First-principles data

Ca4Cu4As2BiSb in Imm2; PET-OMat-S (machine-learned potential) (remark: doubtful: the cell and its end members may not have kept one structure); alloy formation enthalpy from the P-6m2 parent compounds Ca2Cu2AsSb and Ca2Cu2AsBi: -0.240 meV per atom